| Crystal | Space group | System | Theory | Remark | Result |
|---|---|---|---|---|---|
| a 3-atom Co cluster on Si(111), with one CH3 on each top Si atom | - | lowest flat-lying form | r2SCAN+rVV10 | may include a change of the surface itself; an atom lies within the surface; the flat form isn't level | minimum Co-Co interatomic distance in the cluster 2.59 Å; distance to the nearest surface H atom 1.89 Å; sum of the Hirshfeld spin moments of the cluster atoms 2.0 Bohr magnetons; cluster–substrate binding energy excluding the relaxation of the detached cluster (positive = bound) 6.81 eV |
| bare TiN(100) | - | Si atom (in C3H9Si; bonded to 3 C, and to N of the surface) of the adsorbed product of the step SiMe3Cl → SiMe3* + Cl*, coverage 0.86 per nm² | RPBE ΔSCF on r2SCAN+rVV10 geometries | its lab check passed, but had no case like this; the product may have lower forms | Si 2p3/2 core-level binding energy (CLBE, Fermi-level reference, aligned to one measured peak) 101.50 eV |
| amorphous SiO₂ with 4.1×10¹⁴ OH/cm² | - | (1-ethyl-1,4-cyclohexadiene)(ethylbenzene)ruthenium adsorbed on a full inhibitor layer of (dimethylamino)trimethylsilane (bound by SiMe3(NMe2) + H* → SiC3H9* + C2H7N; 2.8 per nm²), less one molecule per cell,, surface cell area 1.45 nm² | HSE06-D3(BJ)//r2SCAN+rVV10 | not checked against measurements; one patch of a glass that a learned potential made; the slab has a lower form | ΔE_ads for the molecularly adsorbed state (negative = stable) -0.94 eV |
| gaseous Mo(CO)4(PF3)⁺ | - | doublet, cation of: tetracarbonyl(trifluorophosphine)molybdenum | ωB97X-D3(BJ) | - | q_Hirshfeld(Mo) 0.39 e; least positive Hirshfeld partial charge among the CO ligands 0.08 e; most positive carbonyl ligand charge (Hirshfeld) 0.12 e; Hirshfeld charge on the PF3 ligand 0.19 e; unpaired spin population on molybdenum from Hirshfeld analysis 0.74; minimum stockholder (Hirshfeld) spin population summed over C and O of one carbonyl ligand 0.04 |
| reduced-density amorphous InGaZnO₄ (ρ = 5.53 g cm⁻³) | - | O atom (bonded to 2 In and 2 Zn at 1.89 to 2.38 Å), melt-quench model no. 1, without defects | HSE06 on r2SCAN geometries | such values missed their lab check; a learned potential made the glass; the sign means little, as η is near 1 | nuclear quadrupole coupling constant C_Q of ¹⁷O -2.25 MHz |
| bare (110)-oriented tungsten surface | - | surface W atom (bonded to 10 W, and to N and Ta of the adsorbate; 0.1 Å above the adsorbate-free surface's top heavy atom) beside reacted Ta(NMe2)5 (split into C8H24N4Ta (on W) and C2H6N (on W)), surface concentration Γ = 0.88 nm⁻² | r2SCAN+rVV10 | other products may be lower | shortest W–W bond length 2.72 Å; longest W–W bond length 3.26 Å; distance from surface W to the bonded N atom of the adsorbate 2.26 Å; distance from surface W to the bonded Ta atom of the adsorbate 2.87 Å |
| neutral Ag atom interacting with a neutral Pb atom in vacuum | - | sign convention: + for a positive Pb end, state: lowest found | scalar-relativistic r2SCAN | - | dipole moment function μ(R) at R = 1.5 Å 0.24 D; dipole moment function μ(R) at R = 1.6 Å -0.07 D; dipole moment function μ(R) at R = 1.8 Å 0.14 D; dipole moment function μ(R) at R = 2 Å -0.09 D; dipole moment function μ(R) at R = 2.2 Å -0.15 D; dipole moment function μ(R) at R = 2.4 Å -0.08 D |
| tetragonal (P42/nmc) HfO2 with Fe on 6.25% of the cation sites and compensating vacancies on 1.56% of the O sites | - | stress-free, one quasi-random Hf30Fe2O63 cell | DFT (LDA) | the same calculation in r2SCAN+rVV10 missed its lab check; the tetragonal cell is distorted, and is tetragonal only on average | energy relative to the polar orthorhombic Pca2_1 phase 23.0 meV per formula unit |
| sapphire (alumina) | - | Naᵢ, charge state +1 | DFT-PBEsol | - | smallest eigenvalue of the on-site force-constant matrix of Na 15.3 eV/Å²; middle eigenvalue of the on-site force-constant matrix of Na 15.3 eV/Å²; on-site spring constant k_max of sodium in the direction of greatest stiffness 28.1 eV/Å² |
| neutral Na atom interacting with a neutral Hf atom in vacuum | - | lowest-energy electronic solution found, head-on encounter, energy as ECM | scalar-relativistic r2SCAN | not checked against measurements | internuclear separation at closest approach for E = 300 eV 0.734 Å; internuclear separation at closest approach for E = 1000 eV 0.522 Å; internuclear separation at closest approach for E = 3000 eV 0.3586 Å |
| wurtzite GaN with Mg on 16.7% of the cation sites and Zr on 16.7% of the cation sites | - | (0001) film at -2% biaxial strain, one quasi-random Ga32Mg8Zr8N48 cell | r2SCAN+rVV10 | not checked against measurements | cell parameter a 3.221 Å; c lattice parameter 5.300 Å |
| H₂O on NH-terminated θ-TaN(0001), a complete NH layer occupying the next N sites | - | adsorbed without dissociation, 1.12/nm² | RPA@PBEsol//r2SCAN+rVV10 | not checked against measurements; an idealized termination | adsorption energy, negative when adsorption is favourable -0.21 eV |
| amorphous InGaO_x (In/Ga = 1/1) | - | H atom (of a hydroxyl; nearest O at 0.980 and 1.80 Å; its O has Ga at 1.89 Å (which has 3 O), In at 2.16 Å (7 O)) at an O vacancy holding two H (charge +2; as one H on metal and a hydroxyl; the missing O was bonded to 1 In and 2 Ga; nearest metals Ga at 1.6 Å, In at 2.1 Å, Ga at 2.7 Å, Ga at 3.0 Å and In at 3.2 Å) | HSE06 on r2SCAN geometries | such values missed their lab check, which had only other elements; a learned potential made the glass | ²H quadrupole coupling constant C_Q 0.250 MHz; electric-field-gradient (EFG) asymmetry η 0.06 |
| Si₂H₆* → 2 SiH₃* on Si-terminated CoSi₂(111) | - | - | RPBE//rev-vdW-DF2 | - | ETS − E(gas-phase reactant) 1.17 eV |
| bare (111)-oriented silver surface | - | ordered monolayer of the thiol C6H6S (R-SH → RS* + ½ H2, R = phenyl) | BEEF-vdW on rev-vdW-DF2 geometries | this kind of calculation missed its lab check; without the metal adatoms that real thiolates bind | energetically most favorable coverage on a per-molecule basis (out of 3.47, 3.97 and 4.63) 3.47 molecules/nm² |
| 180° domain wall on the (112̄0) plane in wurtzite Al₀.₉₅₈La₀.₀₄₂N | - | (11-20) armchair IDB, one 240-site random-alloy cell | r2SCAN+rVV10 | not checked against measurements | areal energy density of the domain wall 270 mJ/m²; mean Eb for domain wall motion by one step, wall kept flat 285 mJ/m² |
| O_i defect in amorphous In-Ga oxide, cation ratio In:Ga = 2:1 | - | charge -2, as an oxide ion, with O bonded to Ga at 1.83 Å, In at 2.08 Å, In at 2.13 Å | DFT-r2SCAN | a learned potential made the glass | highest local vibrational mode frequency of the defect (harmonic, frozen host) 714 cm^-1; Bader charge on that O atom -1.31 e |
| bond scission of adsorbed MoO(CH₂CHCH₂) that gives Mo(CH₂CHCH₂)* and O* on molybdenum (321) | - | - | r2SCAN+rVV10//rev-vdW-DF2 | this method puts whole depositions too far uphill | surface reaction energy ΔE, each adsorbate in its own cell -0.18 eV |
| cleavage of adsorbed SiH₂SiH₂ into 2 surface-bound SiH₂ fragments on the Si-terminated (210) facet of TiSi (unit cell with b < c < a) | - | - | RPBE//rev-vdW-DF2 | the saddle has no imaginary mode on a rigid slab | activation energy (Ea) relative to the adsorbed reactant state 0.87 eV |
| gas-phase reaction Ge(OAc)2 → Ge(OAc) + OAc | - | - | PBE0-D3(BJ) | not checked against measurements | DH_298 (bond dissociation enthalpy) 384.4 kJ/mol; ΔrS(298 K, 1 bar) 188 J/(mol K) |
| amorphous mixed oxide of indium, gallium and zinc in the atomic proportions 1:3:2 | - | melt-quench model no. 4, without defects | HSE06 ΔSCF on r2SCAN geometries | such values missed their lab check; a learned potential made the glass | shift in the average binding-energy separation (O 1s minus In 3d) with respect to crystalline In₂O₃ 0.41 eV; Δ[EB(O 1s) − EB(Ga 2p)] (mean binding energies, relative to crystalline β-Ga₂O₃) -0.07 eV; shift in the average binding-energy separation (O 1s minus Zn 2p) with respect to crystalline ZnO -0.09 eV |
| CO* → C* + O* on Ru(101̄5) | - | - | rev-vdW-DF2 | - | TS C···O distance (bond cleavage) 1.93 Å; imaginary frequency of the transition state (magnitude, rigid slab) 385 cm^-1; q_Bader(ads) at the TS -1.19 e; zero-point energy correction to the forward activation energy -0.04 eV |
| fluorosilicate glass (SiOF) with 7% F (modelled as Si36F8O68) | - | reaction Si-F + NH3 → Si-NH2 + HF of one molecule with one Si-F bond, at one 1.58 Å bond picked as typical, with the attacked Si bonded to F at 1.58, O at 1.60, O at 1.61 and O at 1.61 Å, and the leaving F to 1 Si | PBE0-D3(BJ) on r2SCAN+rVV10 geometries | not checked against measurements; the glass is a bond-switching model | energy of the pre-reaction complex relative to the gas-phase molecule and the bare glass -0.32 eV |
| Rh2As | Fm-3m | averaged over orientations, single crystal with fully diffuse surfaces | RPBE + a Boltzmann size-effect model | not checked against measurements; its bulk resistivity comes from a calculation that missed its lab check | square-wire resistivity at 295 K and 5 nm linewidth 25.2 μΩ·cm; square-wire resistivity at 295 K and 10 nm linewidth 15.1 μΩ·cm; square-wire resistivity at 295 K and 20 nm linewidth 9.98 μΩ·cm; square-wire resistivity at 295 K and 50 nm linewidth 6.87 μΩ·cm |
| baddeleyite-type hafnium oxide | - | B_O, 4e Wyckoff site with mixed coordination by hafnium (3) and oxygen (1), ⟨d⟩ = 2.19 Å over all neighbours | r2SCAN with HSE06 band edges | an unsure finite-size correction; the host's gap may be too narrow | transition level (+5/+3) above Ev 2.94 eV; transition level (+5/+3) below Ec 2.75 eV |
| bare (110) face of NiAl | - | surface Al atom (bonded to 6 Ni and 2 Al, and to O of the adsorbate; 0.2 Å above the adsorbate-free surface's top heavy atom) beside intact adsorbed MeOH, surface concentration Γ = 1.08 nm⁻² | r2SCAN ΔSCF on r2SCAN+rVV10 geometries | its lab check passed, but had no case like this | ΔBE(Al 2p3/2) vs. the substrate peak 0.41 eV; Al 2p3/2 XPS shift due to initial-state effects, measured from the substrate's own peak 0.51 eV; final-state (screening) contribution to the Al 2p3/2 binding energy shift from the substrate line -0.10 eV |
| β-Si3N4(0001) with 6.0 NH2 and 6.0 NH per nm² | - | band of the antisymmetric N-H stretch of weakly hydrogen-bonded NH2 bonded to Si (one mode per cell) at the reacting site after the step N-H* + SiMe3Cl → N-SiMe3* + HCl, 1.5 nm² cell | DFT-PBEsol | such values missed their lab check in r2SCAN+rVV10; the product may have lower forms | harmonic frequency ω 3510 cm^-1 |
| gas-phase dipolar dissociation e⁻ + CuH → Cu⁺ + H⁻ + e⁻ | - | - | PBE0-D3(BJ)//ωB97X-D3(BJ) | not checked against measurements | thermodynamic energy threshold E_thr at 0 K 9.96 eV |
| gaseous tris(tert-butoxy)(hydroxy)silane (Si(OH)(OtBu)3) | - | O atom (bonded to H and Si), free molecule | r2SCAN on r2SCAN+rVV10 geometries | - | O Bader charge (ground state) -1.47 e; q_Bader(O) with the core hole (hole charge included) -0.84 e |
| TS for gas-phase activation of H₂O by IrH(CO)₃ via oxidative addition to form IrH₂(OH)(CO)₃ | - | on the singlet surface | ωB97X-D3(BJ) | - | r_O–H (breaking bond) 1.38 Å; Mayer bond order of the breaking O–H bond 0.37; incipient Ir–O bond distance 2.16 Å; forming-bond Ir-O Mayer BO 0.47; incipient Ir–H bond distance 1.67 Å; forming-bond Ir-H Mayer BO 0.54 |
| tantalum disilicide (TaSi₂) | P6₂22 | Au diffusing by the vacancy mechanism, substituting for Ta, as a complex with a vacant Ta site | RPBE on r2SCAN geometries | not checked against measurements; an upper bound; activation energies built on it missed their lab check | activation energy for migration in the [010] direction 5.08 eV; in-plane (100) migration barrier, upper bound 5.19 eV; upper bound on the migration barrier for three-dimensional diffusion 5.27 eV; peak energy of the highest impurity–vacancy exchange step, measured from the most strongly bound impurity–vacancy pair 4.16 eV |
| 3C-SiC | F-43m | N migration by the vacancy mechanism, path: the lowest for long-range travel, on Si's site, paired with a vacancy of Si, charge -1 | DFT-r2SCAN | a rival form or path lies close; not checked against measurements | minimum eigenvalue of ΔPij = Pij(saddle) − ⟨Pij(ground state)⟩, averaged over orientations, P being the elastic dipole tensor (positive for expansion) -11.0 eV; middle eigenvalue of ΔP = P_saddle − ⟨P_ground state⟩, with ⟨ ⟩ the average over orientations (positive for lattice expansion) 18.3 eV; ΔP_max, largest principal elastic dipole of the transition state after subtracting the orientation-averaged ground-state dipole (positive for dilatation of the crystal) 31.7 eV |